Simulation summary

Cu (111)/Pd2Si (10−11) (Fe2P type) interface; r2SCAN+rVV10; W_sep 2.77 J m-2; work of adhesion (capped at twice the metal surface energy) 2.77 J m-2; wetting angle θ 60 °; film–substrate separation 1.74 Å